DFT results

Crystal, Symmetry, Case, Theory, Remark, Result
K3Mo2Cl9, P63/mmc, -, MACE-MPA-0+D3(BJ) (machine-learned potential), without LO-TO splitting, ω_max(Γ) 347 cm^-1
Bi3Te2S, P-3m1, -, r²SCAN+D3(BJ), -, atomic volume 32 Å³ per atom
MnFePtNi, "Pmmm, #47", -, PBE, -, atomic volume 13 Å³ per atom
CdZnGa₄O₈, "F4̄3m, #216", -, MS2, doubtful, harmonic mean of the directional hole effective masses 1.914 m₀
Li₈Se₃O, "Pm3̄m, #221", in the Li₈S₃O lattice, PBE, -, me* 0.44 m₀
ScBN₂, "P4/mmm, #123", -, PBEsol, -, Fermi-surface average of vF 4.626 10⁵ m/s
BaPbTiSnO₆, "F4̄3m, #216", under uniaxial strain of -2.4% in the [001] direction, PET-OMAD-S (machine-learned potential), -, E_strain 5.835 meV per atom; σ_uniaxial (tensile > 0) -6.147 GPa
CuSbSe₂, "Pmn2₁, #31", -, LDA, -, density of electronic states g(E) within roughly 0.2 eV on either side of the Fermi level 0.305 states/eV per atom